Computed values

HfZrO4 (Pc, monoclinic), H_i–Y_Zr complex, total magnetization (μB): 1 for q = +1, 0 for q = 0, metastable minimum for q = 0 by HISS (remark: the same atoms are lower as another defect; such values missed their lab check) → emission width at 0 K (electron capture at charge +1) 0.56 eV
x = 1.5 composition of a-SiOₓ modeled by Si44O66, one NH3 molecule, saddle point at a single cell's diffusion bottleneck, whose center is 2.77 Å from the closest atom of the guest-free glass, closest contact d(H–O) = 2.32 Å by r2SCAN+rVV10 (remark: the glass is a bond-switching model; for the intact gas, which may also react with the glass; the gas only turns or shifts at the saddle; one of the path's saddles is unconfirmed, so the barrier may be too low) → harmonic wavenumber of the guest with the glass held still (7th highest mode) 440 cm-1, harmonic wavenumber of the guest with the glass held still (8th highest mode) 220 cm-1, harmonic wavenumber of the guest with the glass held still (9th highest mode) 190 cm-1, harmonic wavenumber of the guest with the glass held still (10th highest mode) 150 cm-1, harmonic wavenumber of the guest with the glass held still (11th highest mode) 90 cm-1
non-crystalline In–Ga–Zn oxide with [In]:[Ga]:[Zn] = 1:3:2, O atom (bonded to 1 In and 2 Ga at 1.84 to 2.10 Å), defect-free, melt-quenched sample 8 by HSE06 on r2SCAN geometries (remark: such values missed their lab check; a learned potential made the glass) → quadrupole coupling C_Q of ¹⁷O 5.73 MHz
TaN(100) (cubic, clean, distorted), C atom (bonded to 3 H and N; one of 8 alike) of intact adsorbed Hf(NMe2)4, coverage = 0.65/nm2 by r2SCAN ΔSCF on r2SCAN+rVV10 geometries (remark: not checked against measurements; the thin slab distorts; the surface is metastable, as it has a lower form; the slab is probably too thin, so it may be 0.4 eV off) → initial-state part of the C 1s shift (relative to C bonded to 3 H and N in gaseous Hf(NMe2)4, a mean over 8 such atoms, after adding the adsorbate-free surface's work function) 0.92 eV
bare molybdenum (110) substrate, band of the antisymmetric C-H stretch of CH2 bonded to C and Ru (2 modes per cell) at the reacting site after the step Ru(dmbd)(CO)3 → Ru(dmbd)(CO)2* + CO* (dmbd = 2,3-dimethylbutadiene), cell covering 1.1 square nanometres by r2SCAN+rVV10 (remark: not checked against measurements; the product may have lower forms) → infrared intensity (per cell, field normal to the surface) 0.9 km/mol
θ-CuAl2 (112)[1-10] symmetric tilt grain boundary with Zn replacing Cu, boundary loaded with 1.21 solute atoms per nm² by r²SCAN (remark: may include another fault beside the boundary; a lower structure may exist) → shortest Zn-Cu distance 2.44 Å, shortest Zn-Al distance 2.50 Å, expansion normal to the boundary, relative to the clean one 0.04 Å
α-cristobalite SiO2(101) with 4.9 NH2 per nm², etch step (*O)3Si(NH2) + HF(g) → (*O)2SiF(NH2) + *OH (HF breaking the Si-O back bond, with a neighbouring group of the surface as the proton's relay), 1.63 nm² cell by RPBE//r2SCAN+rVV10 (remark: not checked against measurements; the surface is metastable, as it has a lower form) → adsorption energy before reaction (negative if bound) -0.43 eV, reaction energy (from the separated reactants to the product) 0.13 eV, reaction energy (from the separated reactants to the product, at the best site found) -0.14 eV
single In adatom on Si(100)-(2×1), with one OH and one H on each dimer, and every OH on the same side of the row by transition-state theory on HSE06//r2SCAN+rVV10 with r2SCAN+rVV10's prefactor (remark: the same calculation in r2SCAN+rVV10 missed its lab check on barriers; may depend on the cell and k-mesh) → rate per path of hopping in the easiest direction (25 °C) 2100 s⁻¹, rate per path of hopping in the easiest direction (100 °C) 130000 s⁻¹, rate per path of hopping in the easiest direction (250 °C) 1.3e+07 s⁻¹, rate per path of hopping in the easiest direction (400 °C) 1.8e+08 s⁻¹